First-principles data

Task: estimate the rev-vdW-DF2 result for a nanosheet of monoclinic ordered W0.5Mo0.5Te2 in Cm (1 layer).
Answer: conduction band minimum below the vacuum level 3.89 eV

Task: estimate the AM05 result for V(O)⁰ (5-fold site) in tetragonal Cu3LaBa2O6 in P4/mmm (24-atom cell) (remark: doubtful).
Answer: near-Fermi-level density of states (DOS, window half-width ≈ 0.4 eV) 0.239 states/eV per atom

Task: estimate the DFT-PBEsol result for B substituting for C (next to 3 Si and 1 Sn) in Sn2Si3C4Ge in P3m1 (1 in 16).
Answer: near-Fermi-level density of states (DOS, window half-width ≈ 0.4 eV) 0.070 states/eV per atom

Task: estimate the RPBE result for a monoclinic ordered GaP0.25As0.25Sb0.5(010) slab in Cm (4.1 Å film).
Answer: valence band maximum below the vacuum level 4.80 eV